chalcopyrite InCuTe2, (110) facet, atoms: as cut, against: water; band alignment (HSE06, as a correction to r²SCAN+rVV10); height of the HSE06 conduction band edge above the water reduction level at pH 7 0.14 eV; VBM offset below the O₂/H₂O redox level at pH 7 (HSE06) -0.35 eV; min(HER margin, OER margin) at pH = 7 from HSE06 -0.35 eV
In2Te2S (space group Imm2, no. 44); r2SCAN; enthalpy of formation -0.52 eV atom⁻¹
Ga2Mg2SeS4 (space group P3m1, no. 156); r²SCAN+rVV10; enthalpy of formation -1.20 eV atom⁻¹
MgPt5Si (magnesium platinum silicide) (space group P4/mmm, no. 123), (111) facet; r2SCAN; E_surf 1.83 J/m²
Ni3RuSi4 (nickel ruthenium silicide) (space group Pm, no. 6); r2SCAN; net magnetization 0.00 μB per atom
BaPdSb2 (space group P4/nmm); r²SCAN+rVV10; mean atomic volume 29.6 Å^3/atom
AlB2-type HfB2; r²SCAN+rVV10; elongation ratio of the Wulff shape 1; equilibrium morphology flatness 1.02; average surface energy γ_avg of the Wulff particle 3.52 J/m²; E_f of a 5 nm nanoparticle -0.821 eV atom⁻¹; Wulff shape sphericity Ψ 0.94
MnGa15Bi8P8 (manganese gallium bismuth phosphide) (space group C2, no. 5), (011) facet; r²SCAN+rVV10; E_surf 0.70 J/m²
HgCu2SiTe3S (space group Cm, no. 8), hydrogen in an interstitial position (H_i); r²SCAN+rVV10, against HSE06's band edges; trap depth of the deepest defect level, relative to the nearest band edge 0.30 eV; donor transition level below the conduction band minimum 0.30 eV; acceptor ionization energy ΔEA from the valence band edge 0.49 eV; formation energy of interstitial H⁺ with the Fermi level at the valence band maximum 1.14 eV
CaH2P2O7 (space group C2/c, no. 15); r2SCAN; density 2.50 g/cc; decomposition energy ΔEd (compound minus competing phases) -8 meV atom⁻¹; atomization energy per atom 5.11 eV atom⁻¹
GaSiO3 (space group P1, no. 1); HSE06; calculated bandgap 4.38 eV
Ti23Zn12SiO60 (space group Cm, no. 8), spin polarisation off; r2SCAN; enthalpy of formation -2.78 eV atom⁻¹
Cd3BeS4 (space group I-42m); HSE06; net magnetization 0.00 μB per atom
SmP3O9 (space group C2221, no. 20); the study of doping limits (r²SCAN, against HSE06's band edges); p-type Fermi-level pinning energy above the valence-band maximum 0.96 eV
Pr2Ir3Al (space group R-3m), (10-11) surface; r2SCAN; E_surf 1.56 J/m²
Zr-Fe compound ZrFe3 (space group P3m1, no. 156); r2SCAN; G-modulus 82 GPa; Young's modulus 207 GPa
CaGd2Te4 (calcium gadolinium telluride) (space group P2/m, no. 10); HSE06; calculated lowest direct bandgap 1.22 eV
cubic ZrP, (100) facet; r²SCAN+rVV10; work function Φ 3.80 eV
rock-salt HgO (space group Fm-3m); r2SCAN; density 12.56 g/cc; atomization energy per atom 1.89 eV atom⁻¹; N(EF) 0.296 per eV per atom; vs experiment: HgO (Pnma): cohesive energy = 401.32 kJ/mol, or 2.0797 eV per atom (298 K); HgO (montroydite, orthorhombic, Pnma): density = 11.14 g/cm³
Ba24Sr11YbO36 (barium strontium ytterbium oxide) (space group Pmmm, no. 47), spin polarisation off; r²SCAN0; mean atomic volume 19.6 Å^3/atom
Ti2Cu3 (space group P4/nmm), (101) surface; r2SCAN; work function Φ 3.76 eV
ordered Cd0.75Zn0.25Te (space group I-42m, no. 121), (110) facet; HSE06, as a correction to r²SCAN+rVV10; ionization energy of the lowest-energy surface (HSE06) 5.69 eV; E_vac − EC (HSE06) 3.86 eV
mariinskite (Cr2BeO4); r²SCAN+rVV10; enthalpy of formation -2.65 eV atom⁻¹
BaCu2GeTe4 (space group Ama2); r²SCAN+rVV10; mean atomic volume 30.3 Å^3/atom